Calculated properties

Task: estimate the r²SCAN result for the (11-20) surface of CaAl2Si2 (P-3m1) (8.3 Å film).
Answer: conduction band minimum below the vacuum level 3.5 eV